Au<sub>5</sub>Zn<sub>2</sub>(001) slab (No. 15), d<sub>slab</sub> = 3.7 Å / HSE12 / workfunction 4.42 eV
AuAg8, (110) film, about 12 Å thick ({100} on the underlying cubic axes), with In for the outermost Ag / vdW-DF2 / workfunction 4.14 eV
Ba3Au (Cmcm), (110) surface, 12.6 Å film / HSE06 / workfunction 2.40 eV
Zr<sub>3</sub>O<sub>2</sub>(10-11) slab (No. 167), d<sub>slab</sub> = 6.9 Å / HSE06 / workfunction 2.84 eV
Ti<sub>3</sub>RhPt<sub>2</sub>, (110) thin film, thickness ≈ 8 Å, indexed as {110} in the underlying tetragonal cell, Ni substituted for the outermost Pt / HSE06 / workfunction 4.05 eV
Pt<sub>2</sub>Al<sub>3</sub>, (11-20) thin film, approximately 8 Å thick, with Ga on the outermost Al sites / r2SCAN / workfunction 4.83 eV
WSnS<sub>2</sub>Se<sub>2</sub> (No. 8), atomically thin sheet, 2 monolayers / r2SCAN+SOC (remark: doubtful) / workfunction 5.86 eV
FeCoGaSi (F-43m), (110) surface, 5.9 Å film / r2SCAN (remark: doubtful: the cells may be in different spin or electronic states, so their differences needn't come from the stated change) / workfunction 4.92 eV